Al₃Co₄Cu (space group P4mm, tetragonal); PET-OMat-S (machine-learned potential); elastic constant C44: 112.4 GPa; isotropic Poisson ratio (VRH): 0.340
Sc3P2Bi (space group P63/mmc); PET-OMat-S (machine-learned potential); elastic constant C44: 56.68 GPa; isotropic Poisson ratio (VRH): 0.267; longitudinal wave velocity of the polycrystalline aggregate: 5.064 km s⁻¹; transverse sound velocity vt of the polycrystalline aggregate: 2.856 km s⁻¹; θD from elastic constants: 341.4 K
HfAuAg (space group I4mm); DFT-PBEsol; elastic constant C44: 68.99 GPa
In₄SSeTe₂ (space group R3m, rhombohedral); rVV10; elastic constant C44: 10.64 GPa; isotropic Poisson ratio (VRH): 0.292
MnPtCoAl (space group F-43m); HSE12s; elastic constant C44: 90.86 GPa; maximum local spin moment: 4.291 Bohr magnetons; isotropic Poisson ratio (VRH): 0.277; longitudinal wave velocity of the polycrystalline aggregate: 4.625 km s⁻¹; transverse sound velocity vt of the polycrystalline aggregate: 2.568 km s⁻¹; θD from elastic constants: 351.9 K
Al₃As₂Ga₃N₄ (space group P3m1, trigonal); MACE-MPA-0 (machine-learned potential); elastic constant C44: 45.51 GPa; isotropic Poisson ratio (VRH): 0.313; longitudinal wave velocity of the polycrystalline aggregate: 6.132 km s⁻¹; transverse sound velocity vt of the polycrystalline aggregate: 3.196 km s⁻¹; θD from elastic constants: 439.4 K
CGe₃Si₃Ta (space group P3m1, trigonal); PET-OMAD-S (machine-learned potential); elastic constant C44: 35.70 GPa; isotropic Poisson ratio (VRH): 0.310; longitudinal wave velocity of the polycrystalline aggregate: 5.359 km s⁻¹; transverse sound velocity vt of the polycrystalline aggregate: 2.814 km s⁻¹; θD from elastic constants: 354.1 K
Cu₆In₂SbSn (space group P6̄m2, hexagonal); PET-OMat-S (machine-learned potential); elastic constant C44: 15.39 GPa; isotropic Poisson ratio (VRH): 0.405; longitudinal wave velocity of the polycrystalline aggregate: 3.580 km s⁻¹; transverse sound velocity vt of the polycrystalline aggregate: 1.433 km s⁻¹; θD from elastic constants: 185.4 K
AlCu₂ (space group I4/mmm, tetragonal), on the lattice of Ni2Al; SevenNet-l3i5 (machine-learned potential); elastic constant C44: 84.82 GPa; isotropic Poisson ratio (VRH): 0.390; longitudinal wave velocity of the polycrystalline aggregate: 5.435 km s⁻¹; transverse sound velocity vt of the polycrystalline aggregate: 2.306 km s⁻¹; θD from elastic constants: 343.4 K
LiRhSe₂ (space group P3̄m1, trigonal), at 4 GPa; PET-OMat-S (machine-learned potential); elastic constant C44: 40.29 GPa; isotropic Poisson ratio (VRH): 0.294; longitudinal wave velocity of the polycrystalline aggregate: 4.533 km s⁻¹; transverse sound velocity vt of the polycrystalline aggregate: 2.449 km s⁻¹; θD from elastic constants: 316.0 K
Ni₇W (space group P6̄m2, hexagonal); DFT-PBEsol; elastic constant C44: 74.40 GPa; isotropic Poisson ratio (VRH): 0.329; longitudinal wave velocity of the polycrystalline aggregate: 5.829 km s⁻¹; transverse sound velocity vt of the polycrystalline aggregate: 2.946 km s⁻¹; θD from elastic constants: 442.7 K
Al₃Co₂Mn (space group P4/mmm, tetragonal); MACE-MPA-0 (machine-learned potential); elastic constant C44: 133.1 GPa; isotropic Poisson ratio (VRH): 0.238; longitudinal wave velocity of the polycrystalline aggregate: 6.729 km s⁻¹; transverse sound velocity vt of the polycrystalline aggregate: 3.946 km s⁻¹; θD from elastic constants: 567.2 K
Hg₃S₂Te₂Zn (space group P3m1, trigonal), on the lattice of Cd3ZnS2Te2; DFT-PBEsol; elastic constant C44: 9.79 GPa; isotropic Poisson ratio (VRH): 0.392; longitudinal wave velocity of the polycrystalline aggregate: 3.182 km s⁻¹; transverse sound velocity vt of the polycrystalline aggregate: 1.343 km s⁻¹; θD from elastic constants: 149.6 K
NaNbTe₂ (space group P6̄m2, hexagonal); MACE-MPA-0 (machine-learned potential); elastic constant C44: 22.27 GPa; isotropic Poisson ratio (VRH): 0.246; longitudinal wave velocity of the polycrystalline aggregate: 3.679 km s⁻¹; transverse sound velocity vt of the polycrystalline aggregate: 2.136 km s⁻¹; θD from elastic constants: 239.9 K
Hf3NbC2Si2 (space group P3m1); PET-OMat-S (machine-learned potential); elastic constant C44: 131.6 GPa; isotropic Poisson ratio (VRH): 0.252; longitudinal wave velocity of the polycrystalline aggregate: 5.620 km s⁻¹; transverse sound velocity vt of the polycrystalline aggregate: 3.237 km s⁻¹; θD from elastic constants: 432.0 K
Ti2CoPd (space group P4/mmm); EAM (force field); elastic constant C44: 79.52 GPa; isotropic Poisson ratio (VRH): 0.377; longitudinal wave velocity of the polycrystalline aggregate: 5.117 km s⁻¹; transverse sound velocity vt of the polycrystalline aggregate: 2.276 km s⁻¹; θD from elastic constants: 307.4 K
GeInLiS₄ (space group I4̄, tetragonal); PET-OMAD-S+D3(BJ) (machine-learned potential); elastic constant C44: 27.19 GPa; isotropic Poisson ratio (VRH): 0.305; longitudinal wave velocity of the polycrystalline aggregate: 3.880 km s⁻¹; transverse sound velocity vt of the polycrystalline aggregate: 2.056 km s⁻¹; θD from elastic constants: 244.4 K
CrCs₂F₆Li (space group P3̄m1, trigonal); DFT-PBEsol; elastic constant C44: 4.98 GPa; isotropic Poisson ratio (VRH): 0.325; longitudinal wave velocity of the polycrystalline aggregate: 3.090 km s⁻¹; transverse sound velocity vt of the polycrystalline aggregate: 1.573 km s⁻¹; θD from elastic constants: 205.4 K
LuN₃W (space group R3c, rhombohedral); PET-OMat-S (machine-learned potential); elastic constant C44: 33.51 GPa; isotropic Poisson ratio (VRH): 0.376; longitudinal wave velocity of the polycrystalline aggregate: 4.654 km s⁻¹; transverse sound velocity vt of the polycrystalline aggregate: 2.075 km s⁻¹; θD from elastic constants: 302.7 K
As₂Ga₃P (space group I4̄m2, tetragonal), on the lattice of In3PAs2; GFN1-xTB (tight binding); elastic constant C44: 26.18 GPa; isotropic Poisson ratio (VRH): 0.153; longitudinal wave velocity of the polycrystalline aggregate: 3.875 km s⁻¹; transverse sound velocity vt of the polycrystalline aggregate: 2.480 km s⁻¹; θD from elastic constants: 268.7 K
CHfNbSn (space group P3̄m1, trigonal); PET-OMAD-S (machine-learned potential); elastic constant C44: 95.08 GPa; isotropic Poisson ratio (VRH): 0.266; longitudinal wave velocity of the polycrystalline aggregate: 4.917 km s⁻¹; transverse sound velocity vt of the polycrystalline aggregate: 2.775 km s⁻¹; θD from elastic constants: 362.8 K
Nb₈Re (space group I4/mmm, tetragonal); GFN1-xTB (tight binding); elastic constant C44: 53.23 GPa; isotropic Poisson ratio (VRH): 0.307; longitudinal wave velocity of the polycrystalline aggregate: 4.143 km s⁻¹; transverse sound velocity vt of the polycrystalline aggregate: 2.186 km s⁻¹; θD from elastic constants: 275.3 K
Ag₂CrPt₉ (space group P4/mmm, tetragonal); DFT-r2SCAN (remark: doubtful); elastic constant C44: 81.62 GPa; isotropic Poisson ratio (VRH): 0.364; longitudinal wave velocity of the polycrystalline aggregate: 4.158 km s⁻¹; transverse sound velocity vt of the polycrystalline aggregate: 1.923 km s⁻¹; θD from elastic constants: 259.5 K
AsBa₂BiLi₂ (space group P6̄m2, hexagonal); PET-OMat-S (machine-learned potential); elastic constant C44: 24.11 GPa; isotropic Poisson ratio (VRH): 0.200; longitudinal wave velocity of the polycrystalline aggregate: 3.395 km s⁻¹; transverse sound velocity vt of the polycrystalline aggregate: 2.079 km s⁻¹; θD from elastic constants: 217.9 K
In₂SSnTe₂ (space group P3m1, trigonal); MACE-MPA-0 (machine-learned potential); elastic constant C44: 17.63 GPa; isotropic Poisson ratio (VRH): 0.333; longitudinal wave velocity of the polycrystalline aggregate: 3.101 km s⁻¹; transverse sound velocity vt of the polycrystalline aggregate: 1.551 km s⁻¹; θD from elastic constants: 168.9 K
AlCuScZn (space group F4̄3m, cubic); DFT-r2SCAN; elastic constant C44: 77.05 GPa; isotropic Poisson ratio (VRH): 0.282; longitudinal wave velocity of the polycrystalline aggregate: 5.728 km s⁻¹; transverse sound velocity vt of the polycrystalline aggregate: 3.155 km s⁻¹; θD from elastic constants: 422.2 K
Ni₇Pt (space group P6̄m2, hexagonal); EAM (force field); elastic constant C44: 58.99 GPa; isotropic Poisson ratio (VRH): 0.327; longitudinal wave velocity of the polycrystalline aggregate: 5.005 km s⁻¹; transverse sound velocity vt of the polycrystalline aggregate: 2.536 km s⁻¹; θD from elastic constants: 379.2 K
InLa₂Pd₆ (space group P3̄m1, trigonal); DFT-PBEsol; elastic constant C44: 22.35 GPa; isotropic Poisson ratio (VRH): 0.362; longitudinal wave velocity of the polycrystalline aggregate: 3.972 km s⁻¹; transverse sound velocity vt of the polycrystalline aggregate: 1.848 km s⁻¹; θD from elastic constants: 230.3 K
ilmenite-type O₃SnZn (space group R3̄, rhombohedral); PET-MAD-S 1.6 (machine-learned potential); elastic constant C44: 35.77 GPa; isotropic Poisson ratio (VRH): 0.358; longitudinal wave velocity of the polycrystalline aggregate: 5.972 km s⁻¹; transverse sound velocity vt of the polycrystalline aggregate: 2.810 km s⁻¹; θD from elastic constants: 418.4 K
Ac₂H₂SeTe (space group P3̄m1, trigonal); SevenNet-l3i5 (machine-learned potential); elastic constant C44: 27.32 GPa; isotropic Poisson ratio (VRH): 0.267; longitudinal wave velocity of the polycrystalline aggregate: 3.383 km s⁻¹; transverse sound velocity vt of the polycrystalline aggregate: 1.908 km s⁻¹; θD from elastic constants: 219.8 K
In₂MgO₆Sn (space group P6̄m2, hexagonal); MACE-MPA-0 (machine-learned potential); elastic constant C44: 54.52 GPa; isotropic Poisson ratio (VRH): 0.400
AlMoN₂ (space group P3̄m1, trigonal); PET-OMat-S (machine-learned potential); elastic constant C44: 199.5 GPa; isotropic Poisson ratio (VRH): 0.221; longitudinal wave velocity of the polycrystalline aggregate: 9.075 km s⁻¹; transverse sound velocity vt of the polycrystalline aggregate: 5.434 km s⁻¹; θD from elastic constants: 850.9 K